Simulation summary

Task: estimate the DFT-PBE result for orthorhombic NbTaP2 in Imm2, no. 44 (-1.2% equibiaxial strain in (010)).
Answer: lowest optical phonon frequency at Γ (imaginary shown as negative) 162.3 cm^-1

Q: What does SevenNet-l3i5 (machine-learned potential) give for tetragonal Nb2CaPbO6 in P4/mmm, no. 123?
A: The lowest optical phonon frequency at Γ (imaginary shown as negative) is -104.6 cm^-1.

Q: What does DFT-PBEsol give for orthorhombic TiSrO3 in Amm2, no. 38 (uniaxially strained by +1.6% along [100], zero transverse strain)?
A: The lowest optical phonon frequency at Γ (imaginary shown as negative) is -146.6 cm^-1, the mean high-frequency relative permittivity is 6.248 and the polarization-averaged long-wavelength refractive index is 2.500.
Measurements on unstrained TiSrO3 (Pm-3m) find an electronic permittivity of 6.2 (from n squared) and a refractive index of 2.409 (single crystal, at 589 nm, Verneuil boule).

Q: What does MACE-MPA-0 (machine-learned potential) give for tetragonal Cd3S2Se in I-4m2, no. 119?
A: The lowest optical phonon frequency at Γ (imaginary shown as negative) is 39.97 cm^-1.

Task: estimate the rigid-ion Morse (force field) result for orthorhombic SnAl2SrO6 in Imm2, no. 44.
Answer: lowest optical phonon frequency at Γ (imaginary shown as negative) -75.60 cm^-1

Q: What does DFT-PBE give for GaBP2 in R3m (+1.6% biaxial strain in the (0001) plane)?
A: The lowest optical phonon frequency at Γ (imaginary shown as negative) is 129.4 cm^-1.

Task: estimate the DFT-PBEsol result for BaSrTi2O6 in P4mm.
Answer: lowest optical phonon frequency at Γ (imaginary shown as negative) -97.64 cm^-1, mean high-frequency relative permittivity 6.332 and polarization-averaged long-wavelength refractive index 2.516
When Ba0.5Sr0.5TiO3 (alloy, Pm-3m) is measured, the electronic permittivity is 5.48 (298 K, square of refractive index, film deposited at 50% OMR, refractive index squared) and the refractive index is 2.37 (film, at 600 nm, 298 K).

Task: estimate the MACE-MPA-0 (machine-learned potential) result for tetragonal AlInPSb in P-4m2, no. 115.
Answer: lowest optical phonon frequency at Γ (imaginary shown as negative) 53.62 cm^-1

Q: What does DFT-PBE give for rhombohedral MgSrS2 in R-3m, no. 166 (-1% axial strain in the [11-20] direction)?
A: The lowest optical phonon frequency at Γ (imaginary shown as negative) is 127.1 cm^-1.

Q: What does DFT-PBEsol give for Ti2CSn MAX phase in P63/mmc, no. 194 (-0.8% equibiaxial strain in (0001))?
A: The lowest optical phonon frequency at Γ (imaginary shown as negative) is 70.95 cm^-1.

Task: estimate the DFT-PBEsol result for trigonal GaInN2 in P3m1, no. 156.
Answer: lowest optical phonon frequency at Γ (imaginary shown as negative) 104.5 cm^-1

Q: What does PET-OMat-S (machine-learned potential) give for Ti3Cr3Al2C4 in P3m1?
A: The lowest optical phonon frequency at Γ (imaginary shown as negative) is 68.87 cm^-1.

Task: estimate the DFT-PBEsol result for tetragonal ZnNaAs in P4/nmm, no. 129 (+0.75% equibiaxial strain in (001)).
Answer: lowest optical phonon frequency at Γ (imaginary shown as negative) 58.15 cm^-1

Q: What does DFT (LDA) give for a sheet of Mo2Te3S (isotropic in-plane strain of +2.4%)?
A: The lowest optical phonon frequency at Γ (imaginary shown as negative) is 84.34 cm^-1.

Task: estimate the DFT-PBEsol result for cubic FeCo3 in Pm-3m, no. 221.
Answer: lowest optical phonon frequency at Γ (imaginary shown as negative) 201.1 cm^-1

Q: What does PET-OMat-S+D3(BJ) (machine-learned potential) give for In8PAs7 in R3?
A: The lowest optical phonon frequency at Γ (imaginary shown as negative) is 45.64 cm^-1.

Q: What does DFT-r2SCAN give for orthorhombic In2YLuO6 in Imm2, no. 44?
A: The lowest optical phonon frequency at Γ (imaginary shown as negative) is -123.9 cm^-1, the mean high-frequency relative permittivity is 4.191 and the polarization-averaged long-wavelength refractive index is 2.047.

Task: estimate the DFT-PBEsol result for trigonal Zn3CdO4 in P3m1, no. 156 (+3% axial strain in the [0001] direction).
Answer: lowest optical phonon frequency at Γ (imaginary shown as negative) 46.00 cm^-1

Q: What does DFT-PBEsol give for cubic NaNiF3 in Pm-3m, no. 221 (remark: doubtful)?
A: The lowest optical phonon frequency at Γ (imaginary shown as negative) is 12.81 cm^-1.

Q: What does DFT-PBE give for 2H-InCuO2 in P63/mmc, no. 194 (+2.4% equibiaxial strain in (0001))?
A: The lowest optical phonon frequency at Γ (imaginary shown as negative) is 36.73 cm^-1.

Task: estimate the PET-OMat-S+D3(BJ) (machine-learned potential) result for wurtzite InN in P63mc, no. 186.
Answer: lowest optical phonon frequency at Γ (imaginary shown as negative) 88.55 cm^-1

Task: estimate the DFT-r2SCAN result for trigonal Al3As2Sb in P3m1, no. 156 (+0.5% equibiaxial strain in (10-10)).
Answer: lowest optical phonon frequency at Γ (imaginary shown as negative) 57.76 cm^-1

Q: What does PET-OMAD-S (machine-learned potential) give for cubic Sn5ZrN8 in F-43m, no. 216?
A: The lowest optical phonon frequency at Γ (imaginary shown as negative) is 104.1 cm^-1.

Task: estimate the GFN1-xTB (tight binding) result for tetragonal SnGe3 in P-4m2, no. 115.
Answer: lowest optical phonon frequency at Γ (imaginary shown as negative) 48.66 cm^-1

Q: What does GFN1-xTB (tight binding) give for a sheet of ZrSe2 (uniaxially strained in-plane by +1.5%, normal to a shortest lattice vector)?
A: The lowest optical phonon frequency at Γ (imaginary shown as negative) is 106.7 cm^-1.

Task: estimate the DFT-PBEsol result for cubic Laves phase LuCo2 in Fd-3m.
Answer: lowest optical phonon frequency at Γ (imaginary shown as negative) 115.2 cm^-1

Q: What does DFT-PBE give for MgSiN2 in R3m?
A: The lowest optical phonon frequency at Γ (imaginary shown as negative) is 203.7 cm^-1 and the mean high-frequency relative permittivity is 4.816.

Task: estimate the DFT-PBEsol result for tetragonal NaSb in P4/mmm, no. 123.
Answer: lowest optical phonon frequency at Γ (imaginary shown as negative) 117.1 cm^-1

Q: What does PET-OMat-S (machine-learned potential) give for tetragonal Hf2Pb3S7 in I4/mmm, no. 139?
A: The lowest optical phonon frequency at Γ (imaginary shown as negative) is -104.5 cm^-1.

Task: estimate the PET-MAD-S 1.6 (machine-learned potential) result for tetragonal KAgBr2 in P4/mmm, no. 123.
Answer: lowest optical phonon frequency at Γ (imaginary shown as negative) -76.18 cm^-1

Q: What does DFT-PBEsol give for orthorhombic AlSb in Pmmn, no. 59 (-1.6% equibiaxial strain in (100))?
A: The lowest optical phonon frequency at Γ (imaginary shown as negative) is -34.55 cm^-1.

Q: What does DFT-r2SCAN give for orthorhombic HgCdSeTe in Pmm2, no. 25?
A: The lowest optical phonon frequency at Γ (imaginary shown as negative) is 19.37 cm^-1.